r2SCAN + T-matrix and Boltzmann transport gives a Cr-for-Si substitution in beta-SiC (q = +2, no scattering by free electrons or holes) (remark: this method missed its lab check on dopants that give free carriers; the defect's scattering is probably a little low; may not be converged in the phonon mesh) a lattice thermal conductivity at 300 K (1e17 defects/cm³) of 504 W/(m K), a lattice thermal conductivity at 300 K (1e18 defects/cm³) of 497 W/(m K), a lattice thermal conductivity at 300 K (1e19 defects/cm³) of 443 W/(m K), a lattice thermal conductivity at 300 K (1e20 defects/cm³) of 281 W/(m K) and a lattice thermal conductivity at 300 K (1e21 defects/cm³) of 129 W/(m K).
r2SCAN + T-matrix and Boltzmann transport predicts that a Fe-for-Zn substitution in ZnInGaO₄ in R3m, no. 160 (ordered approximant, 1e20 defects/cc, each with charge +1 and 5 unpaired e⁻, excl. free-carrier scattering, directional avg.) (remark: this method missed its lab check on dopants that give free carriers; the defect's scattering is probably a little low; leaves out scattering by the defect's spin or reorientation; the real, disordered material conducts heat much less well) has a lattice thermal conductivity at 300 K (free paths limited by boundaries to 20 nm) of 5.50 W/(m K), a lattice thermal conductivity at 300 K (free paths limited by boundaries to 100 nm) of 9.85 W/(m K) and a lattice thermal conductivity at 300 K (free paths limited by boundaries to 1000 nm) of 16.8 W/(m K).